Computed values

Calculations on a surface Ta atom (bonded to 3 N, and to Mo of the adsorbate; level with the adsorbate-free surface's top heavy atom) beside reacted MoCl5 (split into Cl2Mo (on Ta) and 3 × Cl (on Ta)) on bare θ-TaN(0001), ending in Ta (adsorbed at a surface density of 1.12 × 10¹⁴ per cm²) with PBEsol ΔSCF on r²SCAN+rVV10 geometries (remark: its lab check passed, but had no case like this; the surface is metastable, as it has a lower form; other products may be lower) yield an EB(Ta 4f7/2) − EB(substrate Ta 4f7/2) of -1.08 eV.